Computed values

reduced-density amorphous InGaZnO4 (ρ = 5.53 g cm⁻³), Zn atom (bonded to 4 O at 1.88 to 2.27 Å), quenched structure 5, no defects | r²SCAN (remark: such values missed their lab check; a learned potential made the glass) | ⁶⁷Zn quadrupolar coupling constant C_Q 36.0 MHz | quadrupolar asymmetry parameter η_Q 0.16